With r²SCAN, we obtain for Nb3VMo4 (Pmmm, #47) a CIE 1976 lightness of 81, an a* coordinate in CIELAB color space of -2, a b* value of 1 and a C* (CIELAB color) of 2.
Calculations on Rh5Sn2Ge (Pbam, #55) with r²SCAN yield a CIE 1976 lightness of 81, an a* coordinate in CIELAB color space of 0.00, a b* value of 6 and a C* (CIELAB color) of 6.
With r²SCAN, we obtain for AgAu14Bi (P4/mmm, #123) a CIE 1976 lightness of 84, an a* coordinate in CIELAB color space of 7, a b* value of 12 and a C* (CIELAB color) of 14.
Calculations on SrCo2B2 (I4/mmm, #139) with r²SCAN yield a CIE 1976 lightness of 69, an a* coordinate in CIELAB color space of 5, a b* value of 12 and a C* (CIELAB color) of 13.
Calculations on Ti3Pd12Al (P4/mmm, #123) with r²SCAN yield a CIE 1976 lightness of 85, an a* coordinate in CIELAB color space of 2, a b* value of 4 and a C* (CIELAB color) of 5.
With r²SCAN, we obtain for Ag3Ga3Sn (P6_3/mmc, #194) a CIE 1976 lightness of 90, an a* coordinate in CIELAB color space of 3, a b* value of 0.00 and a C* (CIELAB color) of 3.
Calculations on TiPdB (Cmcm) with r²SCAN yield a CIE 1976 lightness of 78, an a* coordinate in CIELAB color space of -1, a b* value of 2 and a C* (CIELAB color) of 2.
Calculations on ZrTaCu2Ge4 (P4mm, #99) with r²SCAN yield a CIE 1976 lightness of 79, an a* coordinate in CIELAB color space of 0.00, a b* value of 4 and a C* (CIELAB color) of 4.
With r²SCAN, we obtain for Ti2Au6Al (P42/mnm) a CIE 1976 lightness of 72, an a* coordinate in CIELAB color space of 3, a b* value of -3 and a C* (CIELAB color) of 4.
Calculations on Sr3Rh2 (Cmmm) with r²SCAN yield a CIE 1976 lightness of 74, an a* coordinate in CIELAB color space of 1, a b* value of 1 and a C* (CIELAB color) of 1.
With r²SCAN, we obtain for Sc2CuAl3 (R-3m, #166) a CIE 1976 lightness of 77, an a* coordinate in CIELAB color space of 1, a b* value of 5 and a C* (CIELAB color) of 5.
Calculations on LaPd5Ga2 (Immm, #71) with r²SCAN yield a CIE 1976 lightness of 81, an a* coordinate in CIELAB color space of -1, a b* value of 0.00 and a C* (CIELAB color) of 1.
With r²SCAN, we obtain for Mg3Co4Si4 (I-43m, #217) a CIE 1976 lightness of 72, an a* coordinate in CIELAB color space of -5, a b* value of -1 and a C* (CIELAB color) of 5.
Calculations on SmCd2 (P6/mmm, #191) with r²SCAN yield a CIE 1976 lightness of 74, an a* coordinate in CIELAB color space of 6, a b* value of 3 and a C* (CIELAB color) of 7.
Calculations on Ti4AgAu (P4/mmm, #123) with r²SCAN yield a CIE 1976 lightness of 82, an a* coordinate in CIELAB color space of -3, a b* value of 1 and a C* (CIELAB color) of 3.
Calculations on VCr2Ru (F-43m, #216) with r²SCAN yield a CIE 1976 lightness of 82, an a* coordinate in CIELAB color space of 1, a b* value of 1 and a C* (CIELAB color) of 2.
Calculations on Co4Al5Si (C2/m, #12) with r²SCAN yield a CIE 1976 lightness of 73, an a* coordinate in CIELAB color space of 1, a b* value of 19 and a C* (CIELAB color) of 19.
Calculations on HfNbMoZn (P4mm, #99) with r²SCAN yield a CIE 1976 lightness of 77, an a* coordinate in CIELAB color space of 2, a b* value of 2 and a C* (CIELAB color) of 3.
Calculations on La2Mg3Cu9 (C222, #21) with r²SCAN yield a CIE 1976 lightness of 81, an a* coordinate in CIELAB color space of 1, a b* value of 0.00 and a C* (CIELAB color) of 2.
Calculations on IrPtGe2 (P2_1/m, #11) with r²SCAN yield a CIE 1976 lightness of 74, an a* coordinate in CIELAB color space of 1, a b* value of 0.00 and a C* (CIELAB color) of 1.
With r²SCAN, we obtain for La2RhPd3Sn2 (P3m1) a CIE 1976 lightness of 70, an a* coordinate in CIELAB color space of 4, a b* value of 1 and a C* (CIELAB color) of 4.
Calculations on YHfCu (I4/mmm, #139) with r²SCAN yield a CIE 1976 lightness of 76, an a* coordinate in CIELAB color space of -3, a b* value of 4 and a C* (CIELAB color) of 5.
Calculations on DyAuIn (P-62m, #189) with r²SCAN yield a CIE 1976 lightness of 79, an a* coordinate in CIELAB color space of 0.00, a b* value of 8 and a C* (CIELAB color) of 8.
With r2SCAN+rVV10, we obtain for PdInBi (Cmcm) a CIE 1976 lightness of 84, an a* coordinate in CIELAB color space of -1, a b* value of 2 and a C* (CIELAB color) of 2.